{"formula": "orthorhombic MnF3", "sg": "Immm", "lab value": "MnF3 (monoclinic, C2/c): ordered moment 4 μB (for Mn, 4.2 K)", "xc": "r²SCAN+U", "remark": "the magnetic order is undecided", "maximum local moment m_max [Bohr magnetons]": 3.46, "μ_0M_s [T]": 0.94, "Fermi-level spin polarization magnitude [%]": 100, "energetic preference for ferromagnetism over the lowest-lying alternative ordering [meV per magnetic atom]": 0.0}
{"formula": "MnBrCl", "sg": "Pmn21", "xc": "r²SCAN+U+rVV10", "maximum local moment m_max [Bohr magnetons]": 4.47, "μ_0M_s [T]": 0.00, "energetic preference for ferromagnetism over the lowest-lying alternative ordering [meV per magnetic atom]": -30}
{"formula": "orthorhombic NiCrO4", "sg": "Cmcm", "xc": "r²SCAN+U", "maximum local moment m_max [Bohr magnetons]": 1.67, "μ_0M_s [T]": 0.00, "energetic preference for ferromagnetism over the lowest-lying alternative ordering [meV per magnetic atom]": -6.3}
{"formula": "trigonal PrMn2As3O12", "sg": "P3", "xc": "r2SCAN meta-GGA", "remark": "4f moments left out; the magnetic order is undecided", "maximum local moment m_max [Bohr magnetons]": 4.23, "μ_0M_s [T]": 0.00, "energetic preference for ferromagnetism over the lowest-lying alternative ordering [meV per magnetic atom]": -14}
{"formula": "cubic K2LiAgF6", "sg": "Fm-3m", "xc": "r2SCAN meta-GGA", "maximum local moment m_max [Bohr magnetons]": 0.95, "μ_0M_s [T]": 0.00, "energetic preference for ferromagnetism over the lowest-lying alternative ordering [meV per magnetic atom]": -13}
{"formula": "hexagonal GdAuAl", "sg": "P-62m", "xc": "r2SCAN meta-GGA", "maximum local moment m_max [Bohr magnetons]": 7.16, "μ_0M_s [T]": 1.38, "Fermi-level spin polarization magnitude [%]": 16, "energetic preference for ferromagnetism over the lowest-lying alternative ordering [meV per magnetic atom]": 12}
{"formula": "Ag4NiFe3O8", "sg": "C2/m", "xc": "r2SCAN meta-GGA", "remark": "the magnetic order is undecided", "maximum local moment m_max [Bohr magnetons]": 3.88, "μ_0M_s [T]": 0.24, "Fermi-level spin polarization magnitude [%]": 29, "energetic preference for ferromagnetism over the lowest-lying alternative ordering [meV per magnetic atom]": -33}
{"formula": "orthorhombic Ni2Hf3Ta2O13", "sg": "Pmm2", "xc": "DFT (PBE)", "maximum local moment m_max [Bohr magnetons]": 0.40, "μ_0M_s [T]": 0.00, "Fermi-level spin polarization magnitude [%]": 3, "energetic preference for ferromagnetism over the lowest-lying alternative ordering [meV per magnetic atom]": -1}
{"formula": "tetragonal CuCdPd2O4", "sg": "P42/mmc", "xc": "r2SCAN meta-GGA", "maximum local moment m_max [Bohr magnetons]": 0.43, "μ_0M_s [T]": 0.08, "Fermi-level spin polarization magnitude [%]": 22, "energetic preference for ferromagnetism over the lowest-lying alternative ordering [meV per magnetic atom]": 12}
{"formula": "rhombohedral GdCr(NH2)6", "sg": "R-3", "xc": "r²SCAN+rVV10", "maximum local moment m_max [Bohr magnetons]": 6.91, "μ_0M_s [T]": 0.74, "energetic preference for ferromagnetism over the lowest-lying alternative ordering [meV per magnetic atom]": 1}
{"formula": "monoclinic Na3Mn(CO3)As", "sg": "P21", "xc": "r2SCAN meta-GGA", "maximum local moment m_max [Bohr magnetons]": 4.14, "μ_0M_s [T]": 0.00, "energetic preference for ferromagnetism over the lowest-lying alternative ordering [meV per magnetic atom]": -348}
{"formula": "tetragonal Rb2CuF6", "sg": "I4/mmm", "xc": "DFT (PBE)", "maximum local moment m_max [Bohr magnetons]": 0.45, "μ_0M_s [T]": 0.07, "energetic preference for ferromagnetism over the lowest-lying alternative ordering [meV per magnetic atom]": 1}
{"formula": "CsNaFe2O4", "sg": "P21", "xc": "r2SCAN meta-GGA", "maximum local moment m_max [Bohr magnetons]": 3.49, "μ_0M_s [T]": 0.00, "energetic preference for ferromagnetism over the lowest-lying alternative ordering [meV per magnetic atom]": -458}
{"formula": "orthorhombic KTiF4", "sg": "Cmcm", "xc": "r²SCAN+U", "maximum local moment m_max [Bohr magnetons]": 0.70, "μ_0M_s [T]": 0.00, "energetic preference for ferromagnetism over the lowest-lying alternative ordering [meV per magnetic atom]": -18}
{"formula": "tetragonal MnI2", "sg": "I-42d", "lab value": "MnI2 (trigonal, P-3m1): ordered moment 4.6 μB (for Mn, 1.3 K)", "xc": "r²SCAN+U+rVV10", "maximum local moment m_max [Bohr magnetons]": 4.50, "μ_0M_s [T]": 0.00, "energetic preference for ferromagnetism over the lowest-lying alternative ordering [meV per magnetic atom]": -33}
{"formula": "monoclinic Cs6Fe2O5", "sg": "C2/m", "xc": "r²SCAN+rVV10", "maximum local moment m_max [Bohr magnetons]": 3.08, "μ_0M_s [T]": 0.00, "energetic preference for ferromagnetism over the lowest-lying alternative ordering [meV per magnetic atom]": -106}
{"formula": "Ti6Co16Si7", "sg": "R-3m", "xc": "r2SCAN meta-GGA", "remark": "the magnetic order is undecided", "maximum local moment m_max [Bohr magnetons]": 2.01, "μ_0M_s [T]": 0.65, "Fermi-level spin polarization magnitude [%]": 42}
{"formula": "monoclinic LiCo2CrO4", "sg": "P2/c", "xc": "r²SCAN+U", "maximum local moment m_max [Bohr magnetons]": 2.59, "μ_0M_s [T]": 1.42, "energetic preference for ferromagnetism over the lowest-lying alternative ordering [meV per magnetic atom]": 2}
{"formula": "trigonal Cs4EuSi2Te6", "sg": "P-31m", "xc": "DFT (PBE)", "maximum local moment m_max [Bohr magnetons]": 6.87, "μ_0M_s [T]": 0.14, "energetic preference for ferromagnetism over the lowest-lying alternative ordering [meV per magnetic atom]": 0.0}
{"formula": "Li7CuFe2O10", "sg": "C2", "xc": "r2SCAN meta-GGA", "maximum local moment m_max [Bohr magnetons]": 2.30, "μ_0M_s [T]": 0.00, "energetic preference for ferromagnetism over the lowest-lying alternative ordering [meV per magnetic atom]": -11}
{"formula": "Mn(NH3)2Br2", "sg": "C2/m", "xc": "r²SCAN+rVV10", "maximum local moment m_max [Bohr magnetons]": 4.16, "μ_0M_s [T]": 0.00, "energetic preference for ferromagnetism over the lowest-lying alternative ordering [meV per magnetic atom]": -11}
{"formula": "cubic Sr2CoH6", "sg": "Fm-3m", "xc": "r2SCAN meta-GGA", "maximum local moment m_max [Bohr magnetons]": 0.52, "μ_0M_s [T]": 0.00, "Fermi-level spin polarization magnitude [%]": 0.0, "energetic preference for ferromagnetism over the lowest-lying alternative ordering [meV per magnetic atom]": -32}
{"formula": "tetragonal MnFe3", "sg": "P4/mmm", "xc": "r2SCAN meta-GGA", "maximum local moment m_max [Bohr magnetons]": 3.20, "μ_0M_s [T]": 0.00, "Fermi-level spin polarization magnitude [%]": 0.0, "energetic preference for ferromagnetism over the lowest-lying alternative ordering [meV per magnetic atom]": -42}
{"formula": "orthorhombic FeSn2S5", "sg": "C2221", "xc": "r2SCAN meta-GGA", "maximum local moment m_max [Bohr magnetons]": 3.21, "μ_0M_s [T]": 0.00, "energetic preference for ferromagnetism over the lowest-lying alternative ordering [meV per magnetic atom]": -182}
{"formula": "orthorhombic K2CoO3", "sg": "Cmcm", "xc": "HSE06 hybrid DFT", "maximum local moment m_max [Bohr magnetons]": 2.97, "μ_0M_s [T]": 0.00, "energetic preference for ferromagnetism over the lowest-lying alternative ordering [meV per magnetic atom]": -263}
{"formula": "tetragonal Sr2TaMoO6", "sg": "I4/m", "xc": "r²SCAN+U", "maximum local moment m_max [Bohr magnetons]": 1.66, "μ_0M_s [T]": 0.00, "energetic preference for ferromagnetism over the lowest-lying alternative ordering [meV per magnetic atom]": -46.5}
{"formula": "Rb2VBr4F2", "sg": "I4/mmm", "xc": "r²SCAN+U+rVV10", "maximum local moment m_max [Bohr magnetons]": 0.74, "μ_0M_s [T]": 0.00, "energetic preference for ferromagnetism over the lowest-lying alternative ordering [meV per magnetic atom]": -1}
{"formula": "RbCuBr3", "sg": "Pbcn", "xc": "r²SCAN+rVV10", "maximum local moment m_max [Bohr magnetons]": 0.49, "μ_0M_s [T]": 0.00, "energetic preference for ferromagnetism over the lowest-lying alternative ordering [meV per magnetic atom]": -11}
{"formula": "orthorhombic Sc4OsC5", "sg": "Pmmm", "xc": "r2SCAN meta-GGA", "maximum local moment m_max [Bohr magnetons]": 0.08, "μ_0M_s [T]": 0.05, "Fermi-level spin polarization magnitude [%]": 13, "energetic preference for ferromagnetism over the lowest-lying alternative ordering [meV per magnetic atom]": 6.7}
{"formula": "MgMn19O20", "sg": "Pm", "xc": "r²SCAN+U", "maximum local moment m_max [Bohr magnetons]": 4.05, "μ_0M_s [T]": 0.11, "energetic preference for ferromagnetism over the lowest-lying alternative ordering [meV per magnetic atom]": -125}
{"formula": "tetragonal K2Lu2Pb2F", "sg": "I4/mmm", "xc": "r2SCAN meta-GGA", "maximum local moment m_max [Bohr magnetons]": 0.11, "μ_0M_s [T]": 0.04, "Fermi-level spin polarization magnitude [%]": 7, "energetic preference for ferromagnetism over the lowest-lying alternative ordering [meV per magnetic atom]": 12.1}
{"formula": "GaRuO4", "sg": "P2/c", "xc": "r2SCAN meta-GGA", "maximum local moment m_max [Bohr magnetons]": 1.41, "μ_0M_s [T]": 0.00, "energetic preference for ferromagnetism over the lowest-lying alternative ordering [meV per magnetic atom]": -58}